When Na₃ClBr₂ in P-3m1, trigonal is calculated with hybrid DFT (HSE06), the calculated lowest direct bandgap is 5.403 eV.

We ran HISS+SOC on Li₂ZnGeTe₄ in I-4, tetragonal and found that its calculated lowest direct bandgap is 2.231 eV and its harmonic mean of the directional hole effective masses is 0.320 mₑ.

When Li₂NaTa₃O₉ in P-3m1, trigonal is calculated with hybrid DFT (HSE06), the calculated lowest direct bandgap is 3.928 eV.

When Bi2O3 (β, tetragonal, P-421c) is measured, the band gap is 2.58 eV. We ran evGW@r2SCAN on HP-bismuth trioxide and found that its calculated lowest direct bandgap is 2.566 eV.

When ZrP₂O₆F₂ in P-3m1, trigonal is calculated with HSE06+D3(BJ), the calculated lowest direct bandgap is 6.090 eV, the VRH shear modulus G is 30.52 GPa, the Young's modulus (Voigt–Reuss–Hill average) is 72.79 GPa, the second-order elastic constant C11 is 169.4 GPa, the second-order elastic constant C12 is 57.53 GPa and the second-order elastic constant C13 is 17.79 GPa.

When Ba2AuN in R-3m is calculated with hybrid DFT (HSE06), the calculated lowest direct bandgap is 1.264 eV and the harmonic mean of the directional hole effective masses is 0.488 mₑ.

We ran PBEsol+SOC on CdMg₃O₄ in P-4m2, tetragonal and found that its calculated lowest direct bandgap is 1.688 eV.

We ran DFT (PBEsol) on NaBe4P3 in R-3m (on the lattice of NaBe4As3) and found that its calculated lowest direct bandgap is 1.655 eV.